DFT results

Calculations on a Se-on-Br substitution (Se(Br)) (3-fold site) in KBr2Cl (No. 8) (site fraction 1/16) with GGA-PBEsol yield a lattice constant a of 9.989 Å, a lattice parameter b of 4.709 Å, a unit-cell edge length c of 6.340 Å, a ⟨dNN⟩ at the dopant site of 2.342 Å and a volume change per atom of 0.438 %.
Calculations on a Hf-on-Zr substitution (Hf(Zr)) in ZrIrIn5 (No. 123) (site fraction 1/4) with GGA-PBEsol yield a density of states within about 0.4 eV of the Fermi energy of 0.444 states/eV per atom.